Crystal, Symmetry, Method, Bulk elastic modulus [GPa], expt.
BOs8Si3Zr4, No. 221, r2SCAN, 258, -
LaMgSi2, I41/amd, r2SCAN, 75, -
Ta3Nb2Ir15, P4/mmm, r2SCAN, 346, -
Fe3Hf5Mn8Nb2Sc, No. 187, r2SCAN, 104, -
Ti2O3, C2/c, r2SCAN+U, 180, "Ti2O3 (α-Al2O3 type, R-3c): bulk modulus = 207.63 GPa (296 K, adiabatic, Hill average of single-crystal constants, ultrasonic pulse)"
CuFeIn2O5 (copper iron indium oxide), No. 187, r2SCAN+U, 166, -
Sr3Sn2S7 (strontium tin sulfide), No. 55, r2SCAN+rVV10, 49, -
FeCuSb, R3m, r2SCAN, 97, -